DFT results

AlN(0001) (0.75 ML OH + 0.25 ML H2O, occupying all Al top sites), etch step *Al + *OH + HF(g) → *Al-F + H2O(g) (HF turning OH into H2O), 1.00 nm² cell
functional: HSE06-D3(BJ)//r²SCAN+rVV10
remark: not checked against measurements; the polar slab has an unscreened field; the surface is metastable, as it has a lower form
ETS relative to the separated reactants: -0.21 eV
reverse activation energy from the adsorbed products: 0.54 eV

clean Cu(111), reaction HfCp2Cl2 → Hf(C5H5)2Cl* + Cl* (HfCp2Cl2 = dichlorobis(cyclopentadienyl)hafnium) at a full inhibitor layer of acetylacetone (enol) (bound by Hacac → C5H7O2* + ½ H2; 2.7 per nm²), less one molecule per cell,, 1.48 nm² cell
functional: optB88-vdW//r²SCAN+rVV10
remark: not checked against measurements; a lower path may exist; the inhibitors move aside, over an unknown barrier
apparent activation energy relative to the separated reactants: -0.34 eV
activation energy from the adsorbed state: 0.84 eV
ΔETS, inhibited minus uninhibited surface, each at its best site: 0.00 eV

amorphous SiO2 with 4.1×10¹⁴ OH/cm², reaction O-[C5H15N2Si]* + Ru(EtCp)2 → O-Ru(EtCp)* + [C5H15N2Si]EtCp (Ru(EtCp)2 = bis(ethylcyclopentadienyl)ruthenium) at a full inhibitor layer of tris(dimethylamino)(methyl)silane (bound by SiMe(NMe2)3 + H* → SiC5H15N2* + C2H7N; 1.4 per nm²), 1.45 nm² cell
functional: ωB97M-V//r²SCAN+rVV10
remark: not checked against measurements; from a constrained structure, not a true saddle; one patch of a glass that a learned potential made; the slab has a lower form
apparent activation energy relative to the separated reactants: 4.01 eV
activation energy from the adsorbed state: 5.03 eV

a-Si3N4 with 4.3 NH2/nm² and 4.3 NH/nm², reaction Ru(dmbd)(CO)3 → RuC9H10O3(NH2)* (in which the surface's Si-N bond parts, with what it took from the surface in brackets; Ru(dmbd)(CO)3 = tricarbonyl(2,3-dimethylbutadiene)ruthenium) at a full inhibitor layer of acetic acid (bound by AcOH + NH2* → C2H3O2* + NH3; 4.3 per nm²), less one molecule per cell,, 1.16 nm² cell
functional: ωB97M-V//r²SCAN+rVV10
remark: not checked against measurements; an unconfirmed saddle; its edge-sharing tetrahedra may be unusually reactive; one patch of a glass that a learned potential made; the slab has a lower form
apparent activation energy relative to the separated reactants: 0.96 eV
activation energy from the adsorbed state: 1.78 eV
ΔETS, inhibited minus uninhibited surface, each at its best site: -0.11 eV

clean Ru(0001), reaction HfCl4 → HfCl3* + Cl* at a full inhibitor layer of butylphosphonic acid (bound by BuPO3H2 → PC4H10O3* + ½ H2; 5.7 per nm²), less one molecule per cell,, 1.57 nm² cell
functional: rev-vdW-DF2//r²SCAN+rVV10
remark: not checked against measurements; the inhibitors move aside, over an unknown barrier; the reference layer relaxed to a lower form; the top may be a constrained point on the way into the layer
apparent activation energy relative to the separated reactants: 1.72 eV
ΔETS, inhibited minus uninhibited surface, each at its best site: 4.04 eV

Zr2Al2O7 in the amorphous state, reaction Al-O + H2O → Al-OH + H-O of one molecule with one Al-O bond, at one 1.81 Å bond picked as typical, with the attacked Al bonded to 5 O, and the leaving O to 1 Al and 2 Zr at angles of 112° and 133° to the bond
functional: PBE0-D3(BJ) on r²SCAN+rVV10 geometries
remark: barely checked against measurements; a learned potential made the glass; other bonds change too; probably about 0.2 eV too low, to judge by coupled cluster on molecules; the search is unsure in glasses with a metal; the attacked bond doesn't fully break; a higher saddle may lie on the way
energy of the transition state with respect to the separated reactants (free molecule and glass): 1.19 eV

pristine TiN(100), reaction Ru(EtCp)(dmpd) → Ru(EtCp)* + dmpd* (Ru(EtCp)(dmpd) = (2,4-dimethylpentadienyl)(ethylcyclopentadienyl)ruthenium) at a full inhibitor layer of trimethoxy(propyl)silane (bound by Si(nPr)(OMe)3 → SiC5H13O2* + CH3O*; 1.7 per nm²), 1.78 nm² cell
functional: rev-vdW-DF2//r²SCAN+rVV10
remark: not checked against measurements; a structure isn't fully relaxed; from a constrained structure, not a true saddle
apparent activation energy relative to the separated reactants: 4.84 eV
ΔETS, inhibited minus uninhibited surface, each at its best site: 4.46 eV

amorphous MoO3 with an OH density of 4.1 nm⁻², as a model of native Mo oxide, reaction Hacac → acac* + H* (by O-H scission; Hacac = acetylacetone (enol)), 1.46 nm² cell
functional: r²SCAN+rVV10
remark: this method missed its lab check on barriers; one patch of a glass that a learned potential made
apparent activation energy relative to the separated reactants: -0.54 eV

bare Mo(110), reaction AlEt3 → C6H14Al* + H* (by C-H scission; AlEt3 = triethylaluminium) at a full inhibitor layer of butanethiol (bound by BuSH → C4H9S* + ½ H2; 5.9 per nm²), 1.54 nm² cell
functional: rev-vdW-DF2//r²SCAN+rVV10
remark: not checked against measurements; a structure isn't fully relaxed; from a constrained structure, not a true saddle; the inhibitors move aside, over an unknown barrier
apparent activation energy relative to the separated reactants: 2.76 eV
activation energy from the adsorbed state: 3.25 eV
ΔETS, inhibited minus uninhibited surface, each at its best site: 4.61 eV

clean W(110), reaction [C2H5O]* + Hf(MeCp)2Me(OMe) → Me* + [C2H5O]Hf(MeCp)2(OMe) (Hf(MeCp)2Me(OMe) = methoxo(methyl)bis(methylcyclopentadienyl)hafnium) at a full inhibitor layer of ethanol (bound by EtOH → C2H5O* + ½ H2; 6.7 per nm²), less one molecule per cell,, 1.48 nm² cell
functional: r²SCAN+rVV10
remark: not checked against measurements; a higher saddle may lie on the way; an inhibitor lifts off the surface, over an unknown barrier; includes a rearrangement of the surface; the reference layer relaxed to a lower form; the top may be a constrained point on the way into the layer
apparent activation energy relative to the separated reactants: 2.11 eV

organosilicate glass (SiCOH) with CH2 as a quarter of its bridges (modelled as Si32C16O48H32), reaction Si-C + HCl → Si-Cl + H-C of one molecule with one Si-C bond, lowest found in a search over such bonds
functional: PBE0-D3(BJ) on r²SCAN+rVV10 geometries
remark: barely checked against measurements; the glass is a bond-switching model; probably about 0.2 eV too low, to judge by coupled cluster on molecules
energy of the transition state with respect to the separated reactants (free molecule and glass): 1.15 eV

Si4O5N2 in the amorphous state, reaction Si-N + NH3 → Si-NH2 + H-N of one molecule with one Si-N bond, mean over 3 typical bonds
functional: PBE0-D3(BJ) on r²SCAN+rVV10 geometries
remark: barely checked against measurements; a learned potential made the glass; probably about 0.2 eV too low, to judge by coupled cluster on molecules; at some sites the attacked bond doesn't fully break; at some sites a higher saddle may lie on the way
energy of the transition state with respect to the separated reactants (free molecule and glass): 2.17 eV